Compound & Space group & Case & Theory & Result \\
\hline
ordered GaTe0.25S0.25Se0.5 & - & sheet & GGA-PBEsol & mean nearest-neighbor separation 2.437 Å; z_max − z_min of the atomic positions 4.993 Å; a 3.785 Å; b 6.528 Å; mean distance d_avg of the 4 nearest atoms from the Ga site 2.468 Å \\
platinum germanide Pt2Ge3 & P-3m1 & cell parameters taken from Ni2Ge3 & GGA-PBE & mean nearest-neighbor separation 2.472 Å; mean distance d_avg of the 11 nearest atoms from the Pt site 2.724 Å \\
Br2 Cs4 F1 H1 & Cmmm & (010) in-plane biaxial strain of -3.6%, no out-of-plane cell relaxation & GGA-PBE & mean nearest-neighbor separation 3.109 Å; minimum first-shell distance around Cs 2.885 Å; distance from Cs to its farthest first-shell neighbor 3.016 Å \\
zinc rhenium nitride ZnReN2 & P63/mmc & - & r²SCAN & mean nearest-neighbor separation 2.162 Å; a 2.814 Å \\